Simulation summary

monoclinic HfO₂ (P21/c) containing Ta substituents at 12.5% of cation sites, with charge neutrality kept by cation vacancies at 3.12% of cation sites, fully relaxed, single Hf₂₇Ta₄O₆₄ SQS | DFT-HSE06 (remark: not checked against measurements) | theoretical band-gap energy (counting any defect levels): 5.2 eV
HfO₂ (polar orthorhombic, No. 29) doped with In and Nb on 3.12% and 3.12% of the cation sites respectively, fully relaxed, single Hf₃₀InNbO₆₄ SQS | r²SCAN+rVV10 (remark: not checked against measurements) | theoretical band-gap energy (counting any defect levels): 3.5 eV
tetragonal-phase Hf₀.₂₅Zr₀.₇₅O₂ with space group P42/nmc, fully relaxed, single Zr₂₄Hf₈O₆₄ SQS | DFT-HSE06 | theoretical band-gap energy: 5.8 eV
perovskite SrHfO3 with 1 Mg for Sr in 8 formula units, stress-free, space group Pm | DFT-PBEsol (remark: not checked against measurements) | theoretical band-gap energy: 4.2 eV
layered hexagonal (held flat) AlN with Zn on 25% of the cation sites and Zr on 25% of the cation sites, stress-free, one quasi-random Al24Zn12Zr12N48 cell | HSE06 on r²SCAN+rVV10 geometries (remark: this method missed its lab check) | theoretical band-gap energy (counting any defect levels): 1.9 eV
Al-doped antipolar orthorhombic Pbca ZrO₂ with 6.25% Al on the cation sites and 1.56% charge-compensating O vacancies on the O sites, epitaxial constraint: polar phase (001), biaxial strain -1%, orientation of lowest energy for this phase, 1 SQS, Zr₃₀Al₂O₆₃ | DFT (LDA) (remark: not checked against measurements) | theoretical band-gap energy (counting any defect levels): 3.7 eV
wurtzite AlN with In on 8.33% of the cation sites, (0001) film at -3% biaxial strain, one quasi-random Al44In4N48 cell | HSE06 on r²SCAN+rVV10 geometries (remark: this method missed its lab check) | theoretical band-gap energy (counting any defect levels): 5.1 eV
monoclinic (P21/c) Hf0.5Zr0.5O2 with Al on 6.25% of the cation sites, Ge on 3.12% of the cation sites and compensating vacancies on 1.56% of the O sites, stress-free, one quasi-random Zr15Hf14Al2GeO63 cell | DFT-HSE06 (remark: not checked against measurements) | theoretical band-gap energy (counting any defect levels): 5.2 eV
Ge-substituted rutile TiO₂ (1 Ge_Ti per 8-f.u. cell), (110) thin film commensurately strained to IrO₂, film space group Cm | DD-PBE0 on r²SCAN+rVV10 geometries (remark: not checked against measurements; for one orientation of the dopants) | theoretical band-gap energy: 3.2 eV
(K, Ta) co-doped Ruddlesden-Popper Sr₂TiO₄ (2 K on Sr sites and 2 Ta on Ti sites per 4 formula units), minimum-energy configuration among those examined, no residual stress, sp. gr. P4mm | r²SCAN+rVV10 (remark: not checked against measurements) | theoretical band-gap energy: 2.1 eV
t-phase Hf₀.₅Zr₀.₅O₂ (P42/nmc) with 12.5% Y (cation-site basis) and 3.12% compensating O vacancies (O-site basis), epitaxial constraint: polar phase (111), biaxial strain -2%, orientation of lowest energy for this phase, 1 SQS, Hf₁₄Zr₁₄Y₄O₆₂ | DFT-PBEsol (remark: not checked against measurements) | theoretical band-gap energy (counting any defect levels): 4.0 eV
ZrO₂ with the monoclinic P21/c structure and dual cation substitution by La (6.25%) and Ta (6.25%), epitaxial constraint: polar phase (001), biaxial strain 0%, orientation of lowest energy for this phase, 1 SQS, Zr₂₈La₂Ta₂O₆₄ | HSE06 on r²SCAN+rVV10 geometries (remark: not checked against measurements) | theoretical band-gap energy (counting any defect levels): 5.1 eV
wurtzite-structure AlN containing 16.7 at.% magnesium and 16.7 at.% silicon relative to total cations, fully relaxed, single Al₃₂Mg₈Si₈N₄₈ SQS | HSE06 on r²SCAN+rVV10 geometries (remark: this method missed its lab check) | theoretical band-gap energy (counting any defect levels): 4.3 eV
Zn-doped zincblende Al₀.₆₇Sc₀.₃₃N (6.25% cation substitution) with charge-compensating vacancies on 2.08% of the N sites, fully relaxed, single Al₂₉Sc₁₆Zn₃N₄₇ SQS | HSE06 on r²SCAN+rVV10 geometries (remark: this method missed its lab check) | theoretical band-gap energy (counting any defect levels): 1.5 eV
rutile TiO2 with 2 Sc for Ti and 1 O vacancy in 8 formula units, lowest arrangement found, (110) film at +2% biaxial strain, space group Imm2 | HSE06 on r²SCAN+rVV10 geometries (remark: not checked against measurements; for one orientation of the dopants) | theoretical band-gap energy: 3.8 eV
polar orthorhombic (Pca21) Hf0.5Zr0.5O2 with Gd on 12.5% of the cation sites and compensating vacancies on 3.12% of the O sites, stress-free, one quasi-random Hf14Zr14Gd4O62 cell | HSE06 on r²SCAN+rVV10 geometries (remark: not checked against measurements; 4f levels left out) | theoretical band-gap energy (counting any defect levels): 5.3 eV
TiO₂ crystallized in the anatase phase, coherently strained (101) film, biaxial ε∥ = +2%, C2/m symmetry | HSE06 on r²SCAN+rVV10 geometries (remark: not checked against measurements) | theoretical band-gap energy: 3.7 eV
zinc blende Ga0.75Sc0.25N with O on 12.5% of the anion sites and compensating vacancies on 4.17% of the cation sites, stress-free, one quasi-random Ga34Sc12N42O6 cell | HSE06 on r²SCAN+rVV10 geometries (remark: this method missed its lab check) | theoretical band-gap energy (counting any defect levels): 2.7 eV
YScO3 (Pnma) | HSE06 on r²SCAN+rVV10 geometries | theoretical band-gap energy: 6.4 eV [experiment: YScO3 (phase not stated): band gap = 5.8 eV (film, co-sputtered on Ge)]
SrZrO₃ (perovskite), coherently strained (110) film, biaxial ε∥ = 0%, P-1 symmetry | r²SCAN+rVV10 (remark: not checked against measurements) | theoretical band-gap energy: 4.3 eV
tetragonal (P42/nmc) HfO₂ doped with 6.25 at.% C (cation basis), fully relaxed, single Hf₃₀C₂O₆₄ SQS | r²SCAN+rVV10 (remark: not checked against measurements; the tetragonal cell is distorted, and is tetragonal only on average) | theoretical band-gap energy (counting any defect levels): 4.6 eV
Al,Ge-codoped t-Hf₀.₅Zr₀.₅O₂ (P42/nmc) with 12.5% Al and 6.25% Ge on the cation sublattice and 3.12% of O sites vacant for charge compensation, fully relaxed, single Hf₁₃Zr₁₃Al₄Ge₂O₆₂ SQS | HSE06 on r²SCAN+rVV10 geometries (remark: not checked against measurements; the tetragonal cell is distorted, and is tetragonal only on average) | theoretical band-gap energy (counting any defect levels): 5.5 eV
4-layer stack of WSi2N4 in AbBcBbA BcCaCcB CaAbAaC AbBcBbA stacking, stacking sequence read from the bottom up, capital letters denote anions | HSE06 on r²SCAN+rVV10 geometries (remark: not checked against measurements) | theoretical band-gap energy: 2.3 eV
GaN in the NaCl (B1) structure containing 4.17% magnesium and 4.17% silicon on the metal sites, fully relaxed, single Ga₄₄Mg₂Si₂N₄₈ SQS | HSE06 on r²SCAN+rVV10 geometries (remark: this method missed its lab check) | theoretical band-gap energy (counting any defect levels): 2.0 eV
monoclinic (P21/c) Hf0.5Zr0.5O2 with Sn on 6.25% of the cation sites and uncompensated vacancies on 1.56% of the O sites, stress-free, one quasi-random Hf15Zr15Sn2O63 cell | DFT-r2SCAN (remark: not checked against measurements) | theoretical band-gap energy (counting any defect levels): 2.8 eV
ZrO₂, polar orthorhombic phase (Pca21), (111) film, biaxial strain ε = +2%, lowest-lying unconstrained +P to −P path found, 32 f.u. | HSE06 on r²SCAN+rVV10 geometries | theoretical band-gap energy (at the transition state): 5.8 eV
HfO₂ (polar orthorhombic, No. 29) doped with Gd and Ta on 12.5% and 12.5% of the cation sites respectively, zero pressure, single Hf₂₄Gd₄Ta₄O₆₄ SQS realization, lowest switching path found with all atoms free to move independently, 32 f.u. | HSE06 on r²SCAN+rVV10 geometries (remark: 4f levels left out) | theoretical band-gap energy (at the transition state): 5.5 eV
monoclinic (P21/c) HfO2 with Mg on 6.25% of the cation sites and compensating vacancies on 3.12% of the O sites, clamped to the polar phase's (001) plane at 0% biaxial strain, in its own lowest orientation, one quasi-random Hf30Mg2O62 cell | HSE06 on r²SCAN+rVV10 geometries (remark: not checked against measurements) | theoretical band-gap energy (counting any defect levels): 5.3 eV
ZrO₂ (polar orthorhombic, No. 29) doped with Y and Ta on 6.25% and 6.25% of the cation sites respectively, epitaxial constraint: polar phase (001), biaxial strain 0%, orientation of lowest energy for this phase, 1 SQS, Zr₂₈Y₂Ta₂O₆₄ | HSE06 on r²SCAN+rVV10 geometries (remark: not checked against measurements) | theoretical band-gap energy (counting any defect levels): 5.3 eV
the 180° domain wall on (010) in polar orthorhombic (Pca21) HfO2, with the tetragonal pattern reversed and the polar layers shifted by half a cell, at +2% biaxial strain across the polar axis | r²SCAN+rVV10 (remark: not checked against measurements) | theoretical band-gap energy (of a single domain, on the supercell's k-mesh): 5.0 eV | theoretical band-gap energy (with the walls, on the supercell's k-mesh): 4.5 eV | VBM shift relative to a single domain: 0.24 eV | CBM relative to the single-domain CBM: -0.23 eV
tetragonal (P42/nmc) Hf0.5Zr0.5O2 with Ce on 6.25% of the cation sites, clamped to the polar phase's (001) plane at -2% biaxial strain, in its own lowest orientation, one quasi-random Hf15Zr15Ce2O64 cell | HSE06 on r²SCAN+rVV10 geometries (remark: not checked against measurements) | theoretical band-gap energy (counting any defect levels): 4.3 eV
SrHfO₃ (perovskite), coherently strained (001) film, biaxial ε∥ = -2%, P21/m symmetry | HSE06 on r²SCAN+rVV10 geometries (remark: not checked against measurements) | theoretical band-gap energy: 5.9 eV